Simulation summary

low-cristobalite SiO$_2$(101) (single-silanol coverage: 4.9 nm⁻²), band of the O-H stretch of hydrogen-bonded OH bonded to Si (the higher in wavenumber of 2 such; one mode per cell) at the reacting site after the step O-Hf(C5H5)(NMe2)2* → O-HfH(C5H5)(NMe2)* + MeN=CH2 (earlier: HfCp(NMe2)3 binds at O-H and loses NMe2 as HNMe2), 1.6 nm² cell by PBEsol (remark: not checked against measurements; the product may have lower forms; rough, from few k-points) -> infrared intensity (per cell, summed over both in-plane directions) 920 km/mol
fully passivated Si(100)-2×1 with one NH$_2$ on each dimer atom along one side of the row and one H on each along the other, band of the wag of NH2 bonded to Si (4 modes per cell) at the reacting site before the step N-H* + HfCl4 → N-HfCl3* + HCl, 1.2 nm² cell by PBEsol (remark: not checked against measurements) -> infrared intensity (per cell, field normal to the surface) 190 km/mol
(0001) surface of β-Si$_3$N$_4$ bearing 6.0 NH$_2$ and 6.0 NH per square nanometer, band of the symmetric N-H stretch of weakly hydrogen-bonded NH2 bonded to Si (4 modes per cell) at the reacting site before the step Ru(chd)(CO)3 → Ru(chd)(CO)2* + CO (chd = 1,3-cyclohexadiene), 1.5 nm² cell by r²SCAN+rVV10 (remark: not checked against measurements) -> infrared intensity (per cell, field normal to the surface) 0.0 km/mol
clean ($\bar{1}$11) facet of m-HfO$_2$, band of the rock of CH3 bonded to Si (the highest in wavenumber of 3 such; 3 modes per cell) at the reacting site after the step SiMe3Cl → SiMe3* + Cl*, 1.3 nm² cell by PBEsol (remark: not checked against measurements; the product may have lower forms) -> infrared intensity (per cell, field normal to the surface) 13 km/mol
hydroxylated α-Al$_2$O$_3$(0001) surface with 15.3 bridging OH groups per nm², band of the antisymmetric C-H stretch of CH3 bonded to Si (6 modes per cell) at the reacting site before the step O-SiMe3* + TiCl4 → O-TiCl3* + SiMe3Cl (earlier: SiMe3(NMe2) binds at O-H and loses NMe2 as HNMe2), 1.4 nm² cell by r²SCAN+rVV10 (remark: not checked against measurements) -> infrared intensity (per cell, field normal to the surface) 32 km/mol
hydrogen-terminated Ge(001) 2×1 surface, band of the bend of GeH bonded to two Ge (the higher in wavenumber of 2 such; one mode per cell) at the reacting site after the step H* + H* → H2(g) (with both atoms from the first of two neighbouring top atoms that aren't dimerised (GeH-H and GeH-H); each site atom also has an outer H), 2.6 nm² cell by rev-vdW-DF2 (remark: not checked against measurements; the product may have lower forms) -> infrared intensity (per cell, field normal to the surface) 0.0 km/mol
clean Al(111), band of the symmetric Mo-O stretch of O bonded to Al and Mo (one mode per cell) at the reacting site after the step MoO2Cl2 → MoO2Cl* + Cl*, 1.1 nm² cell by r²SCAN+rVV10 (remark: not checked against measurements; this method's intensities are noisy here, and weak ones by twofold or more; the product may have lower forms) -> infrared intensity (per cell, field normal to the surface) 1.1 km/mol
clean Mo(110), band of the torsion of CH3 bonded to C (3 modes per cell) at the reacting site after the step SiH3(NiPr2) → SiH3* + NiPr2*, 1.1 nm² cell by r²SCAN+rVV10 (remark: not checked against measurements; the product may have lower forms) -> infrared intensity (per cell, field normal to the surface) 0.0 km/mol
amorphous InGaZnO4 with 6.9 OH per nm², band of the Ga-O stretch of OH bonded to Ga (mixed with the Sn-O stretch of O bonded to Ga, In and Sn; Ga-O stretch of O bonded to Ga, In and Sn; 2 modes per cell) at the reacting site after the step O-SnMe3* + H2O → O-SnMe2(OH)* + CH4 (earlier: SnMe4 binds at O-H and loses Me as CH4), 1.2 nm² cell by PBEsol (remark: not checked against measurements; one small patch, and a learned potential made the glass; another conformer than in r2SCAN+rVV10; the product may have lower forms) -> infrared intensity (per cell, field normal to the surface) 83 km/mol
bare (110) surface of InP, band of the rock of CH3 bonded to Si (mixed with the antisymmetric Si-C stretch of CH3 bonded to Si; the 3rd highest in wavenumber of 4 such; 2 modes per cell) at the reacting site after the step SiMe3(NMe2) → SiMe3* + NMe2*, 1.5 nm² cell by r²SCAN+rVV10 (remark: not checked against measurements; the product may have lower forms) -> infrared intensity (per cell, field normal to the surface) 1.5 km/mol
clean Ir(111), band of the rock of CH3 bonded to C (mixed with the twist of CH2 bonded to C and Ir; the lower in wavenumber of 2 such; 2 modes per cell) at the reacting site before the step Et* + H* → C2H6 (earlier: C2H6 dissociates at a bond to H), 1.0 nm² cell by PBEsol (remark: not checked against measurements) -> infrared intensity (per cell, field normal to the surface) 2.7 km/mol
clean W(110), band of the bend of NH bonded to C and two W (mixed with the bend of CH bonded to two C and W; the higher in wavenumber of 2 such; 2 modes per cell) at the reacting site after the step aniline → NHPh* + H* (aniline dissociates at a bond to H), 1.1 nm² cell by PBEsol (remark: not checked against measurements; the product may have lower forms) -> infrared intensity (per cell, field normal to the surface) 3.2 km/mol